Task: estimate the DFT (PBEsol) result for diffusion of the pair of substitutional As and a vacancy on Si sites along the (113) twin boundary in C54 TiSi2 (with a the shortest axis and c the longest) (remark: not checked against measurements).
Answer: activation energy for migration along [1-10] 1.38 eV, migration energy in the plane, orthogonal to [1-10] 1.82 eV, minimum migration barrier over directions, relative to the bulk value 0.60 eV and migration barrier in the easiest direction minus the bulk's, plus the segregation energy -1.36 eV

Task: estimate the DFT (PBEsol) result for S at the Σ5 symmetric tilt grain boundary on the (210) plane with [001] tilt axis in fcc Au (one solute atom per 0.76 nm²) (remark: the same calculation in r2SCAN missed its lab check).
Answer: min E$_{seg}$ vs. substitutional solute in bulk Au (E$_{seg}$ < 0: segregation favored) -0.76 eV

Q: What does r2SCAN meta-GGA give for NbAl$_3$ (niobium trialuminide) [I4/mmm] (D022 structure, in uniaxial strain normal to (001), lateral lattice held) (remark: not checked against measurements; approximate; only a few wavevectors were tested)?
A: The σ$_{true}$ at first loss of stability (by phonon softening) is 29.4 GPa and the tensile engineering strain at first instability is 16.6 %.

Task: estimate the LAK on r2SCAN geometries result for an O atom (bonded to 3 Ga; 3.75 Å from the defect) at interstitial H (charge -1; as H on metal; nearest metals Ga at 1.6 Å, Ga at 2.3 Å, Ga at 3.0 Å, Ga at 3.1 Å and Ga at 3.2 Å) in Ga$_2$O$_3$ (amorphous) (remark: such values missed their lab check; a learned potential made the glass; usually not the lowest form at this charge).
Answer: ¹⁷O quadrupole coupling C_Q (eQV_zz/h) 4.66 MHz

Task: estimate the PBE0-D3(BJ)/SMD//B3LYP-D4 result for the H$_3$O⁺-promoted hydrolysis of the Si–N bond of the Si3N4 model cluster SiF$_3$-NHSiH$_3$ in water (4 further explicit waters, etchant at 1 mol/L, associative path) (remark: this method missed its lab check; probably too high, as the hydronium must stay beside the bond; ωB97M-V's Si-N barriers are far below those from measured etch rates).
Answer: ΔG‡ at 25 °C (maximum rise in G from the reactants or any prior minimum) 41.2 kJ/mol and decadic logarithm of the Eyring–Polanyi rate per bond in s⁻¹ at 25 °C with etchant at 1 mol dm⁻³ 5.6

Q: What does r2SCAN on HSE06 geometries give for Hf on Al's site next to a vacancy of Al in wurtzite AlN [P63mc] (charge +1, spin 3/2, about Cs symmetry, nucleus: Al with 4 N at 1.87 to 1.88 Å, 1.88 Å from the atom with the most spin, mean of 2 alike) (remark: the ground state is unsure)?
A: The ²⁷Al quadrupolar coupling constant is 2.77 MHz and the site spin magnetisation (Voronoi-cell integration) is -0.002 electrons.

Q: What does RPBE on rescaled rev-vdW-DF2 geometries give for one zirconium atom incorporated on the cobalt sublattice of CoSi$_2$ at 3.8 Å below the Co/Si-terminated (110) face (Zr relaxes off the site) (remark: the same calculation in rev-vdW-DF2 missed its lab check on pure metals)?
A: The Zr-on-Co substitutional formation energy E$_{form}$ with chemical potentials from the elemental solids (Co ferromagnetic) is 1.98 eV.

Q: What does r2SCAN+rVV10 give for a Ti atom (bonded to 4 Cl, and to 2 N of the surface) of intact adsorbed TiCl4 on bare GaN(10-10) (coverage 1.01 per nm²) (remark: partly dissociated, with a bond stretched by over 18%)?
A: The shortest Ti–Cl bond is 2.55 Å, the distance from Ti to its farthest bonded Cl neighbor is 2.62 Å, the interatomic distance of the Ti-N bond (adsorbate to substrate) is 1.95 Å and the height relative to the topmost heavy atom of the surface before adsorption is 1.3 Å.

Q: What does harmonic transition-state theory on RPBE//rev-vdW-DF2 give for the elementary step N$_2$O(ad) → N$_2$(ad) + O(ad) on acac-modified Ru(0001) (ligand density 2.5 nm⁻²) (1.59 nm² cell, acac: acetylacetonate)?
A: The log₁₀ of the forward rate constant k$_f$ (s⁻¹) at 200 °C is 12.1, the log₁₀ of the forward rate constant k$_f$ (s⁻¹) at 300 °C is 12.3, the log₁₀ of the forward rate constant k$_f$ (s⁻¹) at 400 °C is 12.5, the log10 of the backward rate constant in site⁻¹ s⁻¹ at 300 °C and unit coverages is -13.8 and the log₁₀ of the reaction probability per gas-surface collision at 300 °C, without blocking by the layer is -3.3.

Q: What does PBEsol on r2SCAN geometries give for substitutional tin on the niobium site in Nb$_4$N$_3$ [I4/mmm] (the lowest of the inequivalent sites) (remark: not checked against measurements)?
A: The solution energy of Sn relative to bulk Sn and bulk Nb is 4.33 eV.

Task: estimate the transition-state theory on r2SCAN+rVV10 result for the reaction PCl2* → PCl* + Cl* (decomposition of an adsorbed fragment; the group's Cl moves to a surface Ge atom that is two bonds from its site, and its P atom bonds to a surface Ge atom that is bonded to its site) at neighbouring atoms of two dimers in one row (Ge-PCl2 and Ge-Cl) on otherwise clean Ge(001)-2×1 (2.56 nm² cell) (remark: this method missed its lab check on barriers; a spin crossing wasn't calculated).
Answer: common logarithm of the reaction rate constant over the barrier (s⁻¹) at T = 300 °C 8.4, common logarithm of the reaction rate constant over the barrier (s⁻¹) at T = 400 °C 9.1 and common logarithm of the reaction rate constant over the barrier (s⁻¹) at T = 500 °C 9.6

Q: What does r2SCAN meta-GGA give for As-for-Ga substitution near the interface of pseudomorphic In$_{0.5}$Ga$_{0.5}$As on InP(001) (5.2 Å into the In0.5Ga0.5As from interface 1, at a site bonded to 4 As, Fermi level at the VBM of In0.5Ga0.5As, against grey As and α-Ga) (remark: one site in one model; not checked against measurements)?
A: The ΔH$_f$ (q = +2) is 1.97 eV, the ΔH$_f$ (q = +1) is 1.92 eV and the ΔH$_f$ (q = 0) is 2.17 eV.

Q: What does r2SCAN+rVV10//rev-vdW-DF2 give for the reaction Al(C2H5)2(EtCp)* → Al(C2H5)2* + (EtCp)* on Al/Ru-terminated RuAl(110) (remark: the same calculation in rev-vdW-DF2 missed its lab check; the slab's lower magnetic state isn't used)?
A: The apparent activation energy relative to the gas-phase reactant is -3.48 eV.

Task: estimate the r2SCAN-D4//ωB97X-D3(BJ) result for the gas-phase ligand exchange Pt(CH3)3Cp + GeH4 → PtH(CH3)2Cp + GeH3CH3 (remark: not checked against measurements).
Answer: enthalpy of reaction at 298 K -39.6 kJ/mol

Task: estimate the LDA on r2SCAN+rVV10 geometries result for a slab model of the antipolar orthorhombic Pbca HfO$_2$ (001) surface (free-standing, 6 cation layers) (indexed on a 10.0 × 5.2 × 5.0 Å cell, bare, doped with 2 Y for Hf and 1 O vacancy per 52 Å² cell, dopants in the second cation layer) (remark: not checked against measurements; includes a lasting rearrangement of the host; includes a move of the O vacancy to the surface).
Answer: solution energy relative to bixbyite Y$_2$O$_3$ and monoclinic HfO$_2$ -0.058 eV per Y and E$_{vac}$ offset change vs. undoped film (dopant-side face − far face) -0.47 eV

Task: estimate the r2SCAN+rVV10//rev-vdW-DF2 result for the elementary step (CH$_3$)$_3$CNH$_2$(ad) → CH$_3$C(CH$_2$)(CH$_3$)NH$_2$(ad) + H(ad) on acac-modified Ir(111) (ligand density 3.1 nm⁻²) (1.61 nm² cell, acac: acetylacetonate) (remark: the same calculation in rev-vdW-DF2 missed its lab check on clean surfaces' barriers; the layer has a lower arrangement that the search missed; the layer rearranges into a higher form than its reference, and a lower one may exist; the search may have missed a lower arrangement of the layer; any barrier to entering the layer is left out).
Answer: apparent activation energy relative to the gas-phase reactant -0.14 eV

Q: What does r2SCAN ΔSCF on r2SCAN+rVV10 geometries give for a Si atom (in C4H13N2Si; bonded to H and 2 N, and to O of the surface) of the adsorbed product of the step O-H* + SiH(NMe2)3 → O-SiH(NMe2)2* + HNMe2 on hydroxylated wurtzite ZnO(10-10), with 3.0 terminal OH, 3.0 bridging OH and 3.0 H2O per nm² (coverage 0.75 per nm²) (remark: not checked against measurements; the product may have lower forms)?
A: The Si 2p3/2 core-level binding energy shift relative to Si bonded to H and 3 N in SiH(NMe2)3 vapor is -0.43 eV, the initial-state part of the Si 2p3/2 shift (relative to Si bonded to H and 3 N in gaseous SiH(NMe2)3) is 0.39 eV and the final-state (screening) part of the Si 2p3/2 shift (relative to Si bonded to H and 3 N in gaseous SiH(NMe2)3) is -0.82 eV.

Q: What does r2SCAN meta-GGA give for an O atom (of a hydroxyl; neighbours Ga at 2.11 Å (which has 6 O), In at 2.27 Å (6 O), In at 2.57 Å (6 O); H at 0.974 Å; 0.97 Å from the defect) at interstitial H (charge +1; as a hydroxyl; nearest metals Ga at 2.4 Å, In at 2.6 Å, In at 2.7 Å, In at 2.8 Å and In at 3.1 Å) in amorphous ternary oxide containing indium and gallium in a mole ratio of 3 to 1 (remark: not checked against measurements; a learned potential made the glass; without the cell's charged background, about 0.2 eV higher per unit of positive charge; with the core hole its sign may differ)?
A: The O 1s binding energy shift without final-state effects, relative to the O average in the defect-free film is 0.41 eV and the initial-state oxygen 1s core-electron binding energy minus that of the same atom without the defect is 0.80 eV.

Task: estimate the PBEsol ΔSCF on r2SCAN+rVV10 geometries result for a C atom (in a molecule with no bond to the surface; bonded to 3 H and C; one of 3 alike) of intact adsorbed tBuNHNH2 on hydroxylated α-cristobalite SiO$_2$(101) (single silanols, 4.9 OH/nm²) (coverage 0.61 per nm²) (remark: its lab check passed, but had no case like this).
Answer: BE(C 1s) relative to E$_{vac}$ of the surface prior to adsorption (single-line experimental calibration) 290.79 eV

Task: estimate the rev-vdW-DF2 result for the reaction Si2Cl6* → 2 SiCl3* on Si-terminated tetragonal MoSi2(112) precovered with 3.0 (Cp) per nm² (1.65 nm² cell) (remark: the surface itself rearranges; the layer rearranges into a higher form than its reference, and a lower one may exist; the search may have missed a lower arrangement of the layer; DFT didn't follow the whole path; further bonds break past the saddle).
Answer: r‡(Si–Si), breaking bond 2.85 Å, transition-state imaginary-mode wavenumber with immobile slab atoms, sign dropped 46 cm-1, net QTAIM charge on the adsorbate in the transition state -1.05 e and ΔE$_{ZPE}$‡ for the forward reaction -0.05 eV

Q: What does HSE06 ΔSCF on r2SCAN geometries give for an In atom (with a share of the trapped electrons; neighbours O at 2.15, 2.17 and 2.23 Å; nearest metal In at 2.86 Å; 3.82 Å from the defect) at interstitial H (charge -1; as a hydroxyl; nearest metals Ga at 2.5 Å, Ga at 2.6 Å, Ga at 2.8 Å, Ga at 3.0 Å and Ga at 3.2 Å) in amorphous ternary oxide containing indium and gallium in a mole ratio of 1 to 5 (remark: not checked against measurements; a learned potential made the glass; metals trap two of the electrons, and in HSE06 such forms are almost never as stable as charge +1; includes a lasting rearrangement of the glass; without the cell's charged background, about 0.2 eV higher per unit of positive charge)?
A: The In 3d core-level binding energy shift relative to the In average in the defect-free film is -0.58 eV.

Task: estimate the LAK on r2SCAN geometries result for an O atom (neighbours Ga at 1.85 Å (which has 4 O), Ga at 1.92 Å (4 O), Ga at 1.97 Å (4 O); 1.42 Å from the defect) at an O vacancy (charge +2; the missing O was bonded to 3 Ga; nearest metals Ga at 2.0 Å, Ga at 2.2 Å, Ga at 2.2 Å, Ga at 3.1 Å and Ga at 3.6 Å) in amorphous Ga-Zn oxide (Ga:Zn = 5:1) (remark: such values missed their lab check; a learned potential made the glass).
Answer: ¹⁷O quadrupole coupling C_Q (eQV_zz/h) 4.95 MHz and quadrupolar asymmetry 0.76

Q: What does r2SCAN meta-GGA give for gallium at a substitutional site next to chromium in an interstitial position in Si (silicon) (net spin 4 μB at charge +1 and 5 μB at charge 0)?
A: The mass-weighted structural difference ΔQ = (Σ m$_i$ ΔR_i²)^½ between charge states +1 and 0 is 1.01 amu^½ Å and the peak atomic displacement for the +1/0 charge-state pair is 0.06 Å.

Q: What does transition-state theory on PBEsol with r2SCAN+rVV10's prefactor give for Fe/Mo(110), single adatom at a close-packed step (remark: the same calculation in r2SCAN+rVV10 missed its lab check on barriers)?
A: The k$_{terrace}$ per path for hopping (T = 25 °C) is 9900 s⁻¹, the k$_{terrace}$ per path for hopping (T = 100 °C) is 450000 s⁻¹, the k$_{terrace}$ per path for hopping (T = 250 °C) is 3.5e+07 s⁻¹ and the k$_{terrace}$ per path for hopping (T = 400 °C) is 3.9e+08 s⁻¹.

Q: What does r2SCAN meta-GGA give for an O vacancy near the interface of Si4O5N2 on Si(001) (4.7 Å into the amorphous Si4O5N2 from interface 1, at a site bonded to 2 Si) (remark: one site in one model; shallow levels aren't counted; the defect moves or rebonds away from this site; its rebonding leaves an atom further out short of a bond)?
A: The preferred charge state for a Fermi level at the Si valence-band edge is 1 e and the charge state of lowest formation energy at the Si conduction band minimum is 0.00 e.

Q: What does r2SCAN+rVV10 give for a single W adatom on Cu(111) with Ge in a quarter of its top layer (remark: this method missed its lab check on metal adatoms; functionals disagree on its spin; the added element's arrangement is assumed; one such structure, met by chance)?
A: The adsorption energy of the atom from vacuum, after it has incorporated into or reconstructed the surface is -5.820 eV.

Task: estimate the DD-RSH-CAM result for tantalum in an interstitial position in cubic scandium oxide (remark: a lower state may be missing; spin-orbit coupling matters here, and is left out; less sure for a partly filled d or f shell; the host's gap may be too wide; this method missed its lab check).
Answer: (+2/+1) charge transition level above the VBM 4.97 eV, (+2/+1) charge transition level below the CBM 2.31 eV, (+1/0) charge transition level above the VBM 5.28 eV, (+1/0) charge transition level below the CBM 2.00 eV, (0/-1) charge transition level above the VBM 6.15 eV and (0/-1) charge transition level below the CBM 1.13 eV

Q: What does r2SCAN+rVV10 give for the reaction O-H* + GeMe4 → O-GeMe3* + CH4 (first ligand exchange) on hydroxylated α-Al$_2$O$_3$(0001), with 15.3 bridging OH per nm² (1.37 nm² cell)?
A: The top of the slab's occupied states referenced to vacuum before the step is -5.57 eV, the energy of the slab's lowest unoccupied state relative to the vacuum level before reaction is -0.60 eV and the μ$_z$(TS) − μ$_z$(initial surface) per cell with z pointing out of the surface is -0.41 e Å.

Q: What does r2SCAN+rVV10 on rev-vdW-DF2 geometries give for an ordered monolayer of the carboxylic acid C13H23F3O2 (R-COOH → RCOO* + ½ H2, R = 12,12,12-trifluorododecyl) on Al(111) (clean surface) (4.84 molecules per nm², 1 per cell) (remark: not checked against measurements)?
A: The Φ$_{bare}$ is 4.21 eV.

Task: estimate the CCSD(T)//ωB97X-D3(BJ) result for the polar dissociation of an isolated In(SiCl$_3$)Cl$_2$ molecule to InCl$_2$⁻ and SiCl$_3$⁺ by electron impact (remark: not checked against measurements).
Answer: 0 K thermochemical limit for the reaction 7.03 eV

Q: What does HSE06 hybrid DFT give for silver in an interstitial position in cuprite (cuprous oxide) (remark: a lower state may be missing; this method missed its lab check on levels)?
A: The zero-phonon line for hole capture in charge state 0 is 1.40 eV, the reorganization energy for hole capture by the q = 0 defect is 0.14 eV, the ⟨ħω⟩ (h⁺ capture, initial q = 0) is 50 meV, the classical barrier for nonradiative hole capture in charge state 0 is 2.80 eV, the emission peak energy for radiative hole capture in charge state 0 is 1.26 eV and the PL FWHM (300 K, hole capture, initial charge 0) is 0.23 eV.

Q: What does PBEsol ΔSCF on r2SCAN+rVV10 geometries give for a Mo atom (in ClMoO2; bonded to 2 O and Cl, and to O of the surface) of reacted MoO2Cl2 (split into ClMoO2 (on O and Y) and Cl (on Y)) on bixbyite-phase Y$_2$O$_3$ (111) surface after fluorination (3.1 × 10¹⁴ bridging F atoms/cm²) (coverage 0.52 per nm²) (remark: its lab check passed, but had no case like this; its calibration, in a metal, may not carry over; other products may be lower; less sure, as electrons probably drifted into a level that the hole pulls down; functionals disagree widely; less sure for a transition metal in a compound)?
A: The BE(Mo 3d5/2) relative to E$_{vac}$ of the surface prior to adsorption (single-line experimental calibration) is 236.93 eV.